Q: What does r2SCAN meta-GGA give for Re₂Fe₂TiSc in Imm2 (remark: doubtful)?
A: The average bond length from Re to its 6 closest atoms is 2.539 Å.